DFT results

r2SCAN+rVV10 predicts that Hf₀.₅Zr₀.₅O₂ (polar orthorhombic Pca2₁) doped with La on 6.25% of the cation sublattice and charge-balanced by vacancies on 1.56% of O sites ((001) film at +1% biaxial strain, one quasi-random Hf15Zr15La2O63 cell, single domain, axis 1 the long one and 3 along the polarization as counted from fluorite) (remark: not checked against measurements) has an elastic constant C11 of 307 GPa, an elastic constant C22 of 355 GPa, an elastic constant C33 of 348 GPa, an elastic constant C23 of 114 GPa, an elastic constant C13 of 93 GPa and an elastic constant C12 of 110 GPa.

r2SCAN+rVV10 gives polar orthorhombic (Pca21) Hf0.5Zr0.5O2 with Er on 6.25% of the cation sites and compensating vacancies on 1.56% of the O sites ((111) film at +2% biaxial strain, one quasi-random Hf15Zr15Er2O63 cell, single domain, axis 1 the long one and 3 along the polarization as counted from fluorite) (remark: not checked against measurements) an elastic constant C11 of 307 GPa, an elastic constant C22 of 370 GPa, an elastic constant C33 of 370 GPa, an elastic constant C23 of 113 GPa, an elastic constant C13 of 85 GPa and an elastic constant C12 of 112 GPa.

PBEsol gives Mg-doped wurtzite ZnO with Mg on 25% of cation sites, confined to alternate (0001) planes (stress-free, Zn36Mg12O48 cell, single domain) (remark: not checked against measurements) an elastic constant C11 of 199 GPa, an elastic constant C12 of 118 GPa, an elastic constant C13 of 104 GPa, an elastic constant C33 of 196 GPa and an elastic constant C44 of 39 GPa.

r2SCAN gives Hf₀.₅Zr₀.₅O₂ (polar orthorhombic Pca2₁) doped with Ca on 3.12% of the cation sublattice and charge-balanced by vacancies on 1.56% of O sites ((001) film at -2% biaxial strain, one quasi-random Zr16Hf15CaO63 cell, single domain, axis 1 the long one and 3 along the polarization as counted from fluorite) (remark: not checked against measurements) an elastic constant C11 of 428 GPa, an elastic constant C22 of 395 GPa, an elastic constant C33 of 418 GPa, an elastic constant C23 of 149 GPa, an elastic constant C13 of 137 GPa and an elastic constant C12 of 192 GPa.